| formula | case | theory | remark | result |
|---|---|---|---|---|
| silica | knocked-on silicon atom, α-quartz lattice, CN = 4 (O), N_atoms = 180, T = 0 K, angle of recoil to [112̄0] ≈ 3°, to an outward bond vector = 56°, impact parameter b = 0.3 Å for Si at 4.9 Å along the recoil direction, E_PKA = 35.7 eV, single run | r²SCAN molecular dynamics | - | ΔE_pot at 3.59 fs (relative to the pristine crystal) 4.52 eV; ΔE_pot at 5.06 fs (relative to the pristine crystal) 6.54 eV; ΔE_pot at 7.37 fs (relative to the pristine crystal) 8.33 eV; ΔE_pot at 11.52 fs (relative to the pristine crystal) 11.73 eV; ΔE_pot at 16.96 fs (relative to the pristine crystal) 16.84 eV; ΔE_pot at 24.45 fs (relative to the pristine crystal) 20.93 eV |
| amorphous oxide of In and Ga in the atomic ratio 3:1 | O atom (bonded to 4 In at 2.09 to 2.34 Å), pristine structure from quench run 6 | r²SCAN with semicore states | such values missed their lab check; a learned potential made the glass | ¹⁷O QCC (C_Q) 2.76 MHz |